Simulation summary

bare Ir(111), Ru atom (in O3Ru; bonded to 3 O, and to Ir of the surface) of the adsorbed product of the step RuO4 → RuO3* + O*, coverage 0.98 per nm² by r²SCAN+rVV10 (remark: the product may have lower forms) -> length of the shortest ruthenium–oxygen bond 1.67 Å, length of the longest ruthenium–oxygen bond 1.82 Å, Ru–Ir bond length to the surface 2.52 Å, z − z(top heavy atom of the adsorbate-free surface) 2.3 Å